DFT results

O penetration into Al₃Sc(111) (Al/Sc termination), 1.1 O atoms/nm², from its most stable site on the surface to that up to 2.15 Å deep by BEEF-vdW on rescaled rev-vdW-DF2 geometries (remark: not checked against measurements) → overall barrier (without zero-point energy) 1.63 eV
bare non-crystalline InGaZnO₄, C atom (in C2H8NSi; bonded to 3 H and N; C-N 1.50 Å) of reacted SiH3(NMe2) (split into C2H8NSi (on O and Zn) and H (on Ga)), coverage 0.86 per nm² by r2SCAN ΔSCF on r2SCAN+rVV10 geometries (remark: its lab check passed, but had no case like this; one small patch, and a learned potential made the glass; other products may be lower) → core-level C 1s binding energy (from the vacuum level of the adsorbate-free surface, calibrated to one measured line) 291.84 eV
amorphous Si₃N₄ with 4.3 NH₂ and 4.3 NH per 100 Å² of surface, reaction N-H* + Ru(EtCp)(dmpd) → N-Ru(dmpd)* + EtCpH (Ru(EtCp)(dmpd) = (2,4-dimethylpentadienyl)(ethylcyclopentadienyl)ruthenium) at a full inhibitor layer of acetic acid (bound by AcOH + NH2* → C2H3O2* + NH3; 4.3 per nm²), 1.16 nm² cell by rev-vdW-DF2//r2SCAN+rVV10 (remark: not checked against measurements; its edge-sharing tetrahedra may be unusually reactive; one patch of a glass that a learned potential made; the slab has a lower form) → reaction energy (from the separated reactants to the separated products) 2.30 eV
nitrided SiO₂ on the 4H-SiC{0001} faces, C atom (bonded to 4 Si at 1.87 to 1.94 Å; 1.4 Å into the 4H-SiC from the interface at the Si face (0001) of 4H-SiC) in a stack by PBEsol ΔSCF on HSE06 geometries (remark: atoms' shifts narrowly missed their lab check; one small model of the interface) → core-level C 1s binding-energy shift (relative to the mean line inside the 4H-SiC) 0.04 eV, initial-state part of the C 1s shift (relative to the mean line inside the 4H-SiC) -0.04 eV, final-state (screening) part of the C 1s shift (relative to the mean line inside the 4H-SiC) 0.08 eV
surface reaction cyclo[C(CH₂CH₃)(SiH₃)CHCHCHCH](ads) → cyclo[C(CH₂CH₃)(SiH₂)CHCHCHCH](ads) + H(ads) on NiSi(111) with mixed Ni/Si termination by RPBE//rev-vdW-DF2 (remark: not checked against measurements) → reaction energy (each species adsorbed separately) -0.84 eV
2H-MoTe₂ (space group P63/mmc) with P replacing 2.08% of the Te atoms (5.4×10²⁰ cm⁻³), bulk layered crystal, periodic array of neutral dopants, at the undoped r2SCAN+rVV10 lattice, no spin-orbit coupling by LAK on r2SCAN+rVV10 geometries (remark: not checked against measurements; its carriers are neither clearly free nor bound; the valence band edge is ill-defined) → computed mean energy of the minority-spin impurity band in the gap (above the valence band edge) 0.28 eV, computed bottom of the minority-spin impurity band in the gap (above the valence band edge) 0.21 eV, computed top of the minority-spin impurity band in the gap (above the valence band edge) 0.36 eV, filling of the minority-spin impurity band in the gap 2 %, share on P of the minority-spin impurity band in the gap 15 %, share on P's neighbors of the minority-spin impurity band in the gap 20 %
baddeleyite (ZrO₂), palladium substituting for zirconium, in its lowest form at each charge by HSE06 (remark: the supercell may bias an open shell's anisotropy; not checked against measurements) → change in formation energy at a hydrostatic volume change of -1.5% (charge -1, Fermi level at the valence band top) 52 meV, change in formation energy at a hydrostatic volume change of +1.5% (charge -1, Fermi level at the valence band top) -33 meV, change in formation energy at -2% biaxial strain in the (001) plane (charge -1, Fermi level at the valence band top) 106 meV, change in formation energy at +2% biaxial strain in the (001) plane (charge -1, Fermi level at the valence band top) -99 meV, change in formation energy at -1% strain under uniaxial stress along [100] (charge -1, Fermi level at the valence band top) 59 meV, change in formation energy at +1% strain under uniaxial stress along [100] (charge -1, Fermi level at the valence band top) -58 meV
amorphous phase of In-Ga-Zn-O with 2:1:2 cation stoichiometry, Zn atom (bonded to 4 O at 1.90 to 2.23 Å), defect-free, quenched sample 1 by r2SCAN (remark: such values missed their lab check; a learned potential made the glass) → quadrupole coupling C_Q of ⁶⁷Zn 34.7 MHz, field-gradient asymmetry η 0.43
alpha-Bi₂Te₃, fluorine interstitial defect, in the growth that favours it most, with chemical potentials relative to the elements of -3.34 eV for F by r2SCAN+rVV10 with HSE06 band edges (remark: a lower state may be missing; not checked against measurements) → formation energy with Fermi level at valence band top (charge +1) 1.08 eV, formation energy with Fermi level at valence band top (charge -1) 1.49 eV, formation energy with Fermi level in mid gap 1.07 eV
dissociative electron ionisation of an isolated CoI(CO)₂ molecule giving neutral Co(CO)₂, I⁺ and 2 outgoing electrons by PBE0-D3(BJ)//ωB97X-D3(BJ) (remark: not checked against measurements; the double hybrid and the other functionals disagree; includes a large, rough spin-orbit shift) → thermochemical threshold energy at 0 K 13.18 eV
ZnF2(110), ligand transfer F* + Si(CH3)4 → CH3* + SiF(CH3)3, which hands CH3 to a top Zn atom (originally bonded to 5 F), 1.65 nm² cell by r2SCAN+rVV10 → zero-point correction to the activation barrier (from the adsorbed state) -0.04 eV, zero-point correction to the transition-state energy (relative to the separated reactants) -0.03 eV, zero-point correction to the adsorption energy before reaction 0.01 eV, zero-point correction to the reaction energy (from the separated reactants to the separated products) -0.03 eV
F interstitial in amorphous In-Ga-O (In:Ga = 1:2), at a site where it rests at charge -1 as a fluoride ion, with F bonded to Ga at 2.01 Å, In at 2.21 Å, In at 2.30 Å, Fermi level at the conduction band minimum, against ½F2 by HISS (remark: a learned potential made the glass; not checked against measurements; one site in one model; includes a lasting rearrangement of the glass) → formation energy (charge -1) -3.92 eV
YAG (Al₅Y₃O₁₂) (space group No. 230), molybdenum substituting for yttrium, in the growth that favours it most, with chemical potentials relative to the elements of -0.06 eV for Mo and -5.37 eV for Y by r2SCAN with HSE06 band edges (remark: not checked against measurements) → formation energy with Fermi level at valence band top (charge +2) -4.28 eV, formation energy with Fermi level at valence band top (charge +1) -2.08 eV, formation energy with Fermi level at valence band top (charge 0) 1.96 eV, formation energy with Fermi level at valence band top (charge -1) 7.57 eV, formation energy with Fermi level in mid gap 1.05 eV
transition state 1 of the aqueous Si(NH₂)₃-NHSiH₃ + NH₃ reaction (Si-N cleavage, silicon nitride cluster model), 3 further explicit waters, etchant at 1 mol/L, associative path; at this point: Si-N forms by ωB97M-V/SMD//B3LYP-D4 → Si-N Wiberg bond order (bond to the leaving group) 0.76, intrinsic atomic orbital charge on the central Si 1.70 e, intrinsic atomic orbital charge on the leaving N -1.18 e, Si-N Wiberg bond order (forming bond) 0.18
rutile-phase TiO₂ containing 2 Y in place of Ti and 2 F in place of O per 8 formula units, lowest arrangement found, stress-free, space group P1, the ideal rutile cell's axes a ≤ b by PBEsol (remark: the same calculation in PBEsol on the r2SCAN+rVV10 structure missed its lab check; the rutile cell is partly reconstructed) → optical permittivity along a 4.96, optical permittivity along b 4.77, optical permittivity along c 5.58
scandium-doped Hf₀.₅Zr₀.₅O₂ in the polar Pca2_1 phase, Sc on 12.5% of cation sites with compensating V_O on 3.12% of O sites, (111) film at -2% biaxial strain, one quasi-random Hf14Zr14Sc4O62 cell by r2SCAN (remark: not checked against measurements; the polar phase is strongly distorted) → computed band gap (counting any defect levels) 4.18 eV
an isolated pair of neutral Ca and Cs atoms, lowest electronic state found, head-on collision, by centre-of-mass energy by scalar-relativistic r2SCAN (remark: not checked against measurements) → distance of closest approach (at 1 eV) 2.815 Å, distance of closest approach (at 3 eV) 2.355 Å, distance of closest approach (at 10 eV) 1.922 Å, distance of closest approach (at 30 eV) 1.557 Å, distance of closest approach (at 100 eV) 1.184 Å, distance of closest approach (at 300 eV) 0.882 Å
HfZrO4 (space group Pc), C on O's site next to a vacancy of O, polar orthorhombic phase, Hf and Zr in alternate (001) planes, charge +3, spin 1/2, on the O site with 1 Hf and 2 Zr at a mean 2.11 Å and the O site with 2 Hf and 1 Zr at a mean 2.11 Å, about C1 symmetry, nucleus: O with 1 C at 1.40 Å, 1 Hf at 2.17 Å and 2 Zr at 2.21 to 2.28 Å, 1.4 Å from the atom with the most spin by r2SCAN on HSE06 geometries → quadrupole coupling eQVzz/h of ¹⁷O -6.41 MHz, net spin on the atom (in its Voronoi cell) 0.094 electrons
gas-phase reaction BMe2(hfac) → BMe2 + hfac, hfac: hexafluoroacetylacetonato by CCSD(T)//PBE0-D3(BJ) (remark: not checked against measurements) → bond dissociation enthalpy at 298 K 550.1 kJ/mol
NiAl (space group Pm-3m), Si on Ni's site by LAK + defect scattering theory (remark: not checked against measurements) → residual resistivity in the dilute limit 4.66 μΩ cm per at.%
Ru(DMBD)(CO)₃/O₃ thermal ALD of Ru on Ru(0001) with an additional H₂ pulse at the end of each cycle, doses: 10 Pa for 2 s then 100 Pa for 10 s then 100 Pa for 10 s, with 5 s purges, dmbd: 2,3-dimethylbutadiene by a mean-field microkinetic model on optB88-vdW//rev-vdW-DF2 (worse than guessing on published processes) (remark: this model missed its lab check; the model has no sink for the precursor's carbon, so any that stays limits growth; self-limited growth) → net Ru growth per cycle (200 °C) 1.1 atoms/nm², net Ru growth per cycle (300 °C) 2.9 atoms/nm², net Ru growth per cycle (400 °C) 2.9 atoms/nm²
substrate-free TiO₂ film (tetragonal rutile, P42/mnm) with (100) orientation and 6 layers of cations, 2×2 cell, with 1 H2O taken up on each face per 54 Å² cell by LDA on r2SCAN+rVV10 geometries (remark: not checked against measurements; sensitive to the arrangement of H) → magnitude of the difference between its faces' vacuum levels 0.01 eV
the gas-phase ion-pair formation e⁻ + n-C3F7 → C3F6⁺ + F⁻ + e⁻, parent molecule: heptafluoropropyl radical by r2SCAN-D4//ωB97X-D3(BJ) (remark: not checked against measurements) → thermochemical threshold energy at 0 K 9.51 eV
transformation of S(O)₂(OH)(OOH) plus GeH₂(GeH₃)₂ into H₂SO₄ plus GeH(OH)(GeH₃)₂ under aqueous conditions, undissociated molecules at 1 mol/L in pure water, no explicit solvent by DLPNO-CCSD(T)/CBS//B3LYP-D4 plus ωB97M-V/SMD solvation (remark: checked against only a few measurements) → Gibbs energy of reaction at 25 °C -380.6 kJ/mol
orthorhombic AlZr (space group No. 63), stoichiometric crystal by RPBE + transition-state theory with r2SCAN vibrations (remark: the same calculation in r2SCAN missed its lab check on diffusion in compounds; a lower path may exist) → Arrhenius activation energy at 300 °C of the net-transport (not tracer) diffusivity of Zr (along b) 4.57 eV, log10 of the net-transport (not tracer) diffusivity of Zr in cm²/s at 100 °C (along b) -61.8, log10 of the net-transport (not tracer) diffusivity of Zr in cm²/s at 300 °C (along b) -40.3, log10 of the net-transport (not tracer) diffusivity of Zr in cm²/s at 400 °C (along b) -34.3
Rh(111)/Si-terminated 3C-SiC(111) coincidence interface containing O, one solute atom per 0.75 nm², matched at 4:3 surface cells, rotated by 30°, SiC strained by 0.7% and 0.7% by PBEsol (remark: the same calculation in r2SCAN missed its lab check; an idealized interface, with no sites tried inside the SiC; the conductor would break within itself first; includes a transfer of charge that parted faces wouldn't have) → Rice-Wang change in the work of separation per solute atom (negative if embrittling) (solute on the SiC fracture surface) -3.57 eV
Mg/Ta co-substituted AlN in the layered hexagonal phase, kept flat, with cation-site fractions of 16.7% and 8.33%, respectively, clamped to the wurtzite phase's (0001) plane at -2% biaxial strain, one quasi-random Al36Mg8Ta4N48 cell by r2SCAN (remark: not checked against measurements) → energy relative to the wurtzite film 480.4 meV per formula unit
the gas-phase ion-pair formation e⁻ + CoH(chd) → Co(chd)⁺ + H⁻ + e⁻, chd: 1,3-cyclohexadiene by B2GP-PLYP-D3(BJ)//ωB97X-D3(BJ) (remark: not checked against measurements; spin-contaminated) → thermochemical threshold energy at 0 K 7.74 eV
ferroelectric NbLiO₃, boron substituting for lithium by DD-RSH-CAM (remark: a less sure level) → transition level above valence band (+2/+1) 4.86 eV, transition level below conduction band (+2/+1) 1.43 eV, transition level above valence band (+1/0) 6.00 eV, transition level below conduction band (+1/0) 0.29 eV
CoCp(CO)2 adsorbed on bare Cu(111), coverage 1.14 per nm², intact by r2SCAN+rVV10 → net Bader charge on the adsorbate -0.23 e, work function change on adsorption -0.99 eV
H₃PO₄-induced Si–Si bond scission in the silicon model cluster SiH(SiH₃)(OH)–SiH₃ in the aqueous phase, 3 further explicit waters, etchant at 1 mol/L, direct path with no adduct by PBE0-D3(BJ)/SMD//B3LYP-D4 (remark: this method missed its lab check) → Gibbs energy of the reactant complex relative to the separated reactants (25 °C) 21.3 kJ/mol, Gibbs energy of the transition state relative to the separated reactants (Si-O forms, Si-Si breaks and 2 H transfers, 25 °C) 106.0 kJ/mol, Gibbs energy of the product complex relative to the separated reactants (25 °C) -55.2 kJ/mol
gaseous Ti(OEt), name: ethoxotitanium by CCSD(T)//ωB97X-D3(BJ) (remark: not checked against measurements) → anion vertical detachment energy 0.96 eV